First-principles data

crystal & system & theory & remark & log10 of the backward rate constant in s⁻¹, including ZPE correction, at 125 °C & log10 of the backward rate constant in s⁻¹, including ZPE correction, at 400 °C \\
\hline
SiO2/Si(001) (model 2) & Si dangling bond (backed by three Si, a centre of the Pb family) near the interface, 1.2 Å into the Si from interface 2, total charge 0, reaction: Si-H + NH3 → Si-NH2 + H2 & HISS + transition-state theory with a kT/h prefactor & one path at one site in one model; the bonds that change differ from those named; the products have a lower arrangement; not checked against measurements & 3.6 & 7.7 \\
SiO2 on Si0.5Ge0.5(001) pseudomorphic to Si & Si dangling bond (backed by two Si and one Ge, a model of the Pb1 centre) near the interface, 1.0 Å into the Si0.5Ge0.5 from interface 1, total charge 0, reaction: Si• + H2O → Si-OH + H & RPBE + transition-state theory with a kT/h prefactor & one path at one site in one model; the released atom ends up bonded, not free; an end point may not be fully relaxed; the products have a lower arrangement; the end differs between HSE06 and r2SCAN; not checked against measurements & 2.0 & 6.7 \\
a Ge dangling bond (backed by three Ge) near the interface of GeO2 on Ge(111) & 1.0 Å into the Ge from interface 1, total charge 0, reaction: Ge• + H2 → Ge-H + H & RPBE + transition-state theory with a kT/h prefactor & one path at one site in one model; the released atom ends up bonded, not free; may include a change elsewhere in the stack; not checked against measurements & 5.1 & 8.5 \\
Si dangling bond back-bonded to three O atoms near the interface of SiO2 on Si0.75Ge0.25(110) strained to Si & 4.3 Å into the amorphous SiO2 from interface 2, total charge 0, reaction: Si• + H2S → Si-SH + H & r2SCAN+rVV10 + transition-state theory with a kT/h prefactor & one path at one site in one model; the bonds that change differ from those named; an end point may not be fully relaxed; may include a change elsewhere in the stack; only one step of a longer route, starting from an intermediate; not checked against measurements & 7.4 & 9.9 \\
Ge dangling bond backed by two Si and one Ge near the interface of SiO2 on relaxed Si0.25Ge0.75(001) & 0.9 Å into the Si0.25Ge0.75 from interface 1, total charge 0, reaction: Ge• + HF → Ge-F + H & HISS + transition-state theory with a kT/h prefactor & one path at one site in one model; the released atom ends up bonded, not free; an end point may not be fully relaxed; the products have a lower arrangement; not checked against measurements & 0.8 & 6.0 \\
a Si dangling bond (backed by two Si and one O) near the interface of HfO2 on Si(001) & 0.4 Å into the Si from interface 1, the upper (001) face of Si against HfO2, total charge 0, reaction: Si• + H2S → Si-SH + H & r2SCAN+rVV10 + transition-state theory with a kT/h prefactor & one path at one site in one model; the bonds that change differ from those named; the released atom ends up bonded, not free; not checked against measurements & 8.7 & 10.6 \\
regular aluminum–oxygen bond near the interface of Al2O3 on As-terminated In0.5Ga0.5As(001) & 1.0 Å into the amorphous Al2O3 from interface 1, the upper As-terminated (001) face of In0.5Ga0.5As against Al2O3, total charge 0, reaction: Al-O + HCl → Al-Cl + H-O & HISS + transition-state theory with a kT/h prefactor & one path at one site in one model; the bonds that change differ from those named; an end point may not be fully relaxed; more than one step, with one saddle converged; not checked against measurements & -12.4 & -1.8 \\
missing O atom near the interface of amorphous HfO2 with amorphous SiO2, atomistic model 2 & 5.3 Å into the amorphous SiO2 from interface 1, total charge 0, reaction: Si-Si + a free H atom → Si• + H-Si, or a bridge of H & RPBE + transition-state theory with a kT/h prefactor & one path at one site in one model; not checked against measurements & -6.3 & 1.8 \\
•As(Ga2As) dangling bond near the Al2O3/GaAs(001) interface with As termination & 1.2 Å into the GaAs from interface 1, the upper As-terminated (001) face of GaAs against Al2O3, total charge 0, reaction: among the atoms of As• + HCl, a step that breaks Cl-H and forms As-H & RPBE + transition-state theory with a kT/h prefactor & one path at one site in one model; a more direct path may be much lower; not checked against measurements & -6.5 & 1.7 \\
an O vacancy near the interface of amorphous ZrO2 on amorphous Al2O3 & 0.6 Å into the amorphous ZrO2 from interface 1, total charge 0, reaction: the O vacancy + H2 → 2 H on its cations & RPBE + transition-state theory with a kT/h prefactor & one path at one site in one model; the H2 is bound to the site; an end point may not be fully relaxed; more than one step, with one saddle converged; not checked against measurements & 0.7 & 5.9 \\
regular Si-O bond near the interface of HfO2/nitrided SiO2 on Si(001) & 1.4 Å into the amorphous SiO2 from interface 2, the first interface of SiO2 with HfO2, total charge 0, reaction: Si-O + H2O → Si-OH + H-O & HISS + transition-state theory with a kT/h prefactor & one path at one site in one model; not checked against measurements & 7.7 & 10.1 \\
an N vacancy near the interface of SiO2 on GaN(1-100) & 3.3 Å into the GaN from interface 1, total charge +1, reaction: the N vacancy + H2 → 2 H on its cations & HISS + transition-state theory with a kT/h prefactor & one path at one site in one model; not checked against measurements & -4.9 & 2.6 \\
regular O atom near the interface of SiO2 on 4H-SiC(1-100) & 2.0 Å into the amorphous SiO2 from interface 1, total charge +1, reaction: among the atoms of H in a bond of the channel, a step that breaks C-H and forms O-H & r2SCAN + transition-state theory with a kT/h prefactor & one path at one site in one model; a more direct path may be much lower; the products have a lower arrangement; not checked against measurements & -3.5 & 3.4 \\
O vacancy near the interface of amorphous SiO2 on one-layer MoS2 & 4.5 Å into the amorphous SiO2 from interface 1, total charge 0, reaction: Si-Si + H2O → Si-OH + H-Si & HISS + transition-state theory with a kT/h prefactor & one path at one site in one model; may include a change elsewhere in the stack; the products have a lower arrangement; not checked against measurements & -25.5 & -9.6 \\
trivalent Si center back-bonded to two N atoms and one O atom near the Si(001)/Si4O5N2 interface & 1.9 Å into the amorphous Si4O5N2 from interface 1, total charge 0, reaction: Si-H + H2S → Si-SH + H2 & HISS + transition-state theory with a kT/h prefactor & one path at one site in one model; an end point may not be fully relaxed; the products have a lower arrangement; not checked against measurements & -15.7 & -3.8 \\
an O vacancy near the interface of Al2O3 on In-terminated InP(001) & 1.1 Å into the amorphous Al2O3 from interface 1, the upper cation-terminated (001) face of InP against Al2O3, total charge +1, reaction: H in the O vacancy → the vacancy + H on a nearby anion & HSE06 + transition-state theory with a kT/h prefactor & one path at one site in one model; the products have a lower arrangement; the end differs between HSE06 and r2SCAN; not checked against measurements & 9.0 & 10.8 \\
O vacancy near the interface of amorphous SiO2 on rutile SnO2(101) & 1.9 Å into the rutile SnO2 from interface 1, total charge 0, reaction: the O vacancy + H2 → 2 H on its cations & r2SCAN + transition-state theory with a kT/h prefactor & one path at one site in one model; the H2 is bound to the site; not checked against measurements & -5.8 & 2.1 \\